First-principles data

Cu3TlS2 [Pbcn, orthorhombic] by hybrid DFT (HSE06) => calculated E_gap 0.90 eV
Be2ZnSe3 [I-4m2, tetragonal] by DD-RSH-CAM with spin-orbit coupling => calculated E_gap 3.75 eV
Se5S [P2/c, monoclinic] by hybrid DFT (HSE06) => calculated E_gap 1.59 eV
dicesium oxide [Pn-3m, cubic] by r²SCAN+rVV10 => calculated E_gap 0.00 eV [measured: Cs2O (R-3m): band gap = 2.0 eV (approximate)]